Simulation summary

## α-cristobalite SiO2(101) surface with 4.9 single silanol groups per nm², band of the Hf-Cl stretch of Cl bonded to Hf (one mode per cell) at the reacting site after the step O-HfCl3* + NH3 → O-HfCl2(NH2)* + HCl (earlier: HfCl4 binds at O-H and loses Cl as HCl), supercell cross-section 1.6 nm²
DFT-PBEsol results
remark: the product may have lower forms
⟨d⟩ of the stretching bonds: 2.324 Å